First-principles data

Al-site W at the [1-10] symmetric tilt Σ3 (111) grain boundary in CsCl-type RhAl, area per solute atom of 0.61 nm² by r2SCAN meta-GGA (remark: not checked against measurements) → minimum segregation energy over all sites, relative to a substitutional site in bulk RhAl (negative if bound) -0.53 eV